{"formula": "α-cristobalite SiO2(101) with 4.9 single silanols per nm²", "case": "reaction Zr-O-H* + ZrCl4 → Zr-O-ZrCl3* + HCl (next cycle's ligand exchange; following O-H* + ZrCl4 → O-ZrCl3* + HCl and then O-ZrCl3* + H2O → O-ZrCl2(OH)* + HCl and then O-ZrCl2(OH)* + H2O → O-ZrCl(OH)2* + HCl and then O-ZrCl(OH)2* + H2O → O-Zr(OH)3* + HCl; the grafted Zr is bonded to one O and one OH of the surface), 1.63 nm² cell", "xc": "RPBE//r2SCAN+rVV10", "remark": "r2SCAN+rVV10 missed its lab check on barriers; a lower path may exist", "activation energy from the adsorbed state [eV]": 0.78, "saddle-point energy relative to the reactant asymptote [eV]": 0.49, "transition-state energy relative to the adsorbed products [eV]": 0.08, "effective barrier with desorption included (largest climb from any state to a later one along the reaction path) [eV]": 0.78}